Calculated properties

At the LAK + Boltzmann transport with a constant mean free path level, Heusler SnHfNi2 (r2SCAN-relaxed structure) (remark: not checked against measurements) shows a three-axis average of the transverse orbital MR at a field-mean free path product of 100 T nm of 0.64 %, a three-axis average of the transverse orbital MR at a field-mean free path product of 1000 T nm of 40 %, a longitudinal orbital magnetoresistance Δρ/ρ at Bℓ = 100 T nm, averaged over three axes of 0.15 % and a longitudinal orbital magnetoresistance Δρ/ρ at Bℓ = 1000 T nm, averaged over three axes of 2.5 %.

At the PBEsol + Boltzmann transport with a constant mean free path level, InP3 in R-3m, no. 166 (r2SCAN-relaxed structure) (remark: not checked against measurements) shows a three-axis average of the transverse orbital MR at a field-mean free path product of 100 T nm of 2.5 %, a three-axis average of the transverse orbital MR at a field-mean free path product of 1000 T nm of 78 %, a longitudinal orbital magnetoresistance Δρ/ρ at Bℓ = 100 T nm, averaged over three axes of 1.1 % and a longitudinal orbital magnetoresistance Δρ/ρ at Bℓ = 1000 T nm, averaged over three axes of 23 %.

At the r2SCAN + Boltzmann transport with a constant mean free path level, L10 TiGa in P4/mmm (r2SCAN structure) (remark: not checked against measurements) shows a three-axis average of the transverse orbital MR at a field-mean free path product of 100 T nm of 0.51 %, a three-axis average of the transverse orbital MR at a field-mean free path product of 1000 T nm of 19 %, a longitudinal orbital magnetoresistance Δρ/ρ at Bℓ = 100 T nm, averaged over three axes of 0.29 % and a longitudinal orbital magnetoresistance Δρ/ρ at Bℓ = 1000 T nm, averaged over three axes of 8.1 %.

According to PBEsol + Boltzmann transport with a constant mean free path, GaCu2Sr in R-3m, no. 166 (r2SCAN-relaxed structure) (remark: not checked against measurements) has a three-axis average of the transverse orbital MR at a field-mean free path product of 100 T nm of 1.4 %, a three-axis average of the transverse orbital MR at a field-mean free path product of 1000 T nm of 30 %, a longitudinal orbital magnetoresistance Δρ/ρ at Bℓ = 100 T nm, averaged over three axes of 0.79 % and a longitudinal orbital magnetoresistance Δρ/ρ at Bℓ = 1000 T nm, averaged over three axes of 13 %.

According to r2SCAN + Boltzmann transport with a constant mean free path, Sn6NiLu2 in Cmmm, no. 65 (r2SCAN-optimized geometry with lattice parameters a < c < b) (remark: not checked against measurements) has a three-axis average of the transverse orbital MR at a field-mean free path product of 100 T nm of 3.1 %, a three-axis average of the transverse orbital MR at a field-mean free path product of 1000 T nm of 78 %, a longitudinal orbital magnetoresistance Δρ/ρ at Bℓ = 100 T nm, averaged over three axes of 1.4 % and a longitudinal orbital magnetoresistance Δρ/ρ at Bℓ = 1000 T nm, averaged over three axes of 22 %.

At the PBEsol + Boltzmann transport with a constant mean free path level, Ca3AuN in Pm-3m (r2SCAN structure) (remark: not checked against measurements) shows a three-axis average of the transverse orbital MR at a field-mean free path product of 100 T nm of 0.71 %, a three-axis average of the transverse orbital MR at a field-mean free path product of 1000 T nm of 31 %, a longitudinal orbital magnetoresistance Δρ/ρ at Bℓ = 100 T nm, averaged over three axes of 0.15 % and a longitudinal orbital magnetoresistance Δρ/ρ at Bℓ = 1000 T nm, averaged over three axes of 3.7 %.

According to HSE06 + Boltzmann transport with a constant mean free path, NiSbS in P213 (r2SCAN structure) (remark: not checked against measurements) has a three-axis average of the transverse orbital MR at a field-mean free path product of 100 T nm of 0.96 %, a three-axis average of the transverse orbital MR at a field-mean free path product of 1000 T nm of 58 %, a longitudinal orbital magnetoresistance Δρ/ρ at Bℓ = 100 T nm, averaged over three axes of 0.32 % and a longitudinal orbital magnetoresistance Δρ/ρ at Bℓ = 1000 T nm, averaged over three axes of 8.3 %.

At the LAK + Boltzmann transport with a constant mean free path level, YPtGe in Pnma (r2SCAN structure, axes b < a < c) (remark: not checked against measurements) shows a three-axis average of the transverse orbital MR at a field-mean free path product of 100 T nm of 2.4 %, a three-axis average of the transverse orbital MR at a field-mean free path product of 1000 T nm of 50 %, a longitudinal orbital magnetoresistance Δρ/ρ at Bℓ = 100 T nm, averaged over three axes of 1.4 % and a longitudinal orbital magnetoresistance Δρ/ρ at Bℓ = 1000 T nm, averaged over three axes of 24 %.